4H-SiC [P63mc], B on C's site next to interstitial O, 4H polytype, charge 0, spin 1/2, on the hexagonal site of C, about Cs symmetry, nucleus: C with 4 Si at 1.88 to 1.91 Å, 2.92 Å from the atom with the most spin / r²SCAN on HSE06 geometries (remark: this charge is never the stable one; in a test radical the isotropic part was over 25% off the all-electron value) / isotropic ¹³C hyperfine coupling a 96.6 MHz / axial ¹³C hyperfine coupling b (A∥ = a + 2b) 9.96 MHz
gaseous SiMe(NHMe), name: methyl(methylamido)silicon / binary-encounter-Bethe (BEB) theory on Hartree-Fock orbitals with an ωB97M-V threshold (remark: not checked against measurements) / total electron-impact ionization cross section at 10 eV 0.549 Å² / total electron-impact ionization cross section at 12 eV 1.26 Å² / total electron-impact ionization cross section at 15 eV 2.44 Å² / total electron-impact ionization cross section at 20 eV 5.00 Å² / total electron-impact ionization cross section at 30 eV 8.58 Å² / total electron-impact ionization cross section at 50 eV 11.3 Å²
a-InGaZnO₄, O atom (bonded to 1 In and 2 Ga; 2.91 Å from the defect) at interstitial H (charge -1; as H on metal; nearest metals Ga at 1.7 Å, Zn at 1.7 Å, Ga at 3.0 Å, In at 3.3 Å and Ga at 3.4 Å) / r²SCAN (remark: such values missed their lab check; a learned potential made the glass; the structure isn't a minimum in HSE06; usually not the lowest form at this charge) / quadrupole coupling C_Q of ¹⁷O 5.60 MHz / field-gradient asymmetry η 0.84
splitting of surface-bound HI into adsorbed hydrogen and iodine atoms on Si-terminated NbSi₂(101̄2) / rev-vdW-DF2 (remark: this method missed its lab check; the surface itself rearranges) / activation barrier from the adsorbed reactant 0.11 eV / energy of the transition state relative to the gas-phase reactant -0.27 eV
gas-phase dissociative ionization e⁻ + Hf(NMe2)(OEt) → Hf(OEt)⁺ + NMe2 + 2 e⁻ / ωB97M-V//ωB97X-D3(BJ) (remark: not checked against measurements) / thermochemical threshold energy at 0 K 9.83 eV
SnO2 (P42/mnm) with Ce on 6.25% of the Sn sites (1.7×10²¹ cm⁻³), periodic array of neutral dopants, at the undoped r2SCAN lattice, no spin-orbit coupling / TASK on r²SCAN geometries (remark: not checked against measurements) / theoretical mean energy of the impurity band in the gap (above the valence band edge) 2.89 eV / theoretical bottom of the impurity band in the gap (above the valence band edge) 2.73 eV / theoretical top of the impurity band in the gap (above the valence band edge) 2.99 eV / filling of the impurity band in the gap 0.0 % / share on Ce of the impurity band in the gap 98 % / share on Ce's neighbors of the impurity band in the gap 1 %
the gas-phase reaction InH2(vinyl) → InH + C2H4 / PBE0-D3(BJ) (remark: not checked against measurements) / reaction enthalpy at 298 K -10.7 kJ/mol / reaction entropy at 298 K and 1 bar 116 J/(mol K)
symmetric Σ33 [11̄0] (225) tilt GB of fcc-Ir / r²SCAN (remark: not checked against measurements) / work of separation 4.95 J/m²
initially clean monoclinic ZrO₂(1̄11) with 3.0 O per nm² each replaced by 2 Br, A = 1.33 nm² per surface cell / r²SCAN+rVV10 / mean Bader charge before the modification (surface Zr bonded to 1 Br of the added atoms) 2.65 e / mean Bader charge after the modification (surface Zr bonded to 1 Br of the added atoms) 2.62 e / mean length of the intact back bonds to O before the modification (surface Zr bonded to 1 Br of the added atoms) 2.165 Å / mean length of the intact back bonds to O after the modification (surface Zr bonded to 1 Br of the added atoms) 2.143 Å
amorphous SiO2, reaction Si-O + HF → Si-F + H-O of one molecule with one Si-O bond, at one 1.62 Å bond picked as typical, with the attacked Si bonded to 4 O, and the leaving O to 2 Si at an angle of 128° to the bond, in the product / r²SCAN+rVV10 (remark: a learned potential made the glass) / Bader charge of the attacked Si 3.27 e / Bader charge of the leaving O -1.47 e / Bader charge of the molecule's F -0.85 e / Bader charge of the transferred H 0.66 e
reaction MoO2I2(g) + 4 BH3(g) → Mo(s) + 2 BH2OH(g) + 2 BH2I(g) + H2(g) / rev-vdW-DF2 (remark: this method missed its lab check, putting depositions too far uphill) / electronic reaction energy -3.71 eV / reaction free energy with each gas at 1 bar (200 °C) -3.48 eV / reaction free energy with each gas at 1 bar (300 °C) -3.48 eV / reaction free energy with each gas at 1 bar (400 °C) -3.47 eV
gas-phase reaction Ba(dmap)2 → Ba(dmap) + dmap, dmap: 1-dimethylamino-2-propoxo / a collision-limit estimate on CCSD(T)//PBE0-D3(BJ) (remark: not checked against measurements) / log10 of an upper bound on the high-pressure rate constant in s⁻¹ (200 °C) -27.4 / log10 of an upper bound on the high-pressure rate constant in s⁻¹ (300 °C) -18.9 / log10 of an upper bound on the high-pressure rate constant in s⁻¹ (400 °C) -12.9
amorphous indium gallium zinc oxide (In:Ga:Zn = 1:3:2 in atomic ratio) with interstitial hydrogen, 168-atom cell, configuration 6 / HSE06 + transition-state theory with r²SCAN prefactors (remark: a learned potential made the glass; the activation energy is too high, to judge by measurements) / log10 of the defect's diffusivity in cm²/s (at 100 °C, Fermi level at the conduction band minimum, with trapping at charge -1) -16.3 / log10 of the defect's diffusivity in cm²/s (at 200 °C, Fermi level at the conduction band minimum, with trapping at charge -1) -12.9 / log10 of the defect's diffusivity in cm²/s (at 300 °C, Fermi level at the conduction band minimum, with trapping at charge -1) -10.7 / log10 of the defect's diffusivity in cm²/s (at 400 °C, Fermi level at the conduction band minimum, with trapping at charge -1) -9.2
amorphous InZnO_x (In/Zn = 1/2), In atom (bonded to 5 O; to 6 O without the defect; 3.33 Å from the defect) at interstitial H (charge -1; as H on metal; nearest metals Zn at 1.6 Å, Zn at 1.8 Å, Zn at 2.3 Å, Zn at 3.1 Å and In at 3.3 Å) / LAK on r²SCAN geometries (remark: such values missed their lab check, which had only other elements; a learned potential made the glass; usually not the lowest form at this charge; includes a lasting rearrangement of the glass) / quadrupole coupling C_Q of ¹¹⁵In 86 MHz
dissociation of gaseous As(OH)₂ into As(OH) and OH / ωB97M-V//ωB97X-D3(BJ) (remark: not checked against measurements) / bond dissociation energy at 0 K 3.54 eV
zinc-blende Si₀.₅Ge₀.₅, nearest-neighbor Hᵢ–Oᵢ pair, an ordered alloy, charge +1, C1 symmetry, local vibrational mode: the 5th highest of 5 found about its light atoms, in a phonon gap / r²SCAN (remark: its lab check passed, but had no case like this; further local modes may be missing) / harmonic wavenumber 263 cm-1 / harmonic wavenumber (D in place of the defect's H) 260 cm-1 / harmonic wavenumber (¹⁸O in place of ¹⁶O at the defect's O) 257 cm-1